Calculated properties

Ca3RhCu (Pmmn) | r²SCAN | nearest neighbours (Rh–Cu) 2.45 Å | nearest neighbours (Ca–Rh) 2.89 Å
CsKC4N6 (C2/c) | r²SCAN | electron mass (at 19° from a) 0.61 m_e | electron mass (at 19° from the normal to the ab plane) 0.71 m_e | electron mass (along b) 0.83 m_e
RbFeNbS3 (P2_1/m) | r²SCAN | field gradient Vzz (Nb) -2.97 ×10²¹ V/m² | field gradient's asymmetry (Nb) 0.05 | quadrupole coupling size (Nb) 22.9 MHz | highest NQR line (Nb) 3.82 MHz
TlLa(SeO3)2 (C2/c) | r²SCAN | electron mass (along b) 1.2 m_e | electron mass (at 4° from the normal to the bc plane) 1.2 m_e | electron mass (at 4° from c) 2.4 m_e
YSc11 (P6/mmm) | r²SCAN | mean Bader basin volume (Y) 32.8 Å³ | mean Bader basin volume (Sc) 25.3 Å³
Tm3Fe4Ge4 (Immm) | r²SCAN | field gradient Vzz (Fe) -4.27 ×10²¹ V/m² | field gradient's asymmetry (Fe) 0.67
Cu5Au2Ga2 (P-1) | r²SCAN | nearest neighbours (Cu–Ga) 2.43 Å | nearest neighbours (Cu–Cu) 2.46 Å | nearest neighbours (Au–Ga) 2.57 Å
NaBa2ReN4 (P2_1/m) | r²SCAN | electron effective mass 0.86 m_e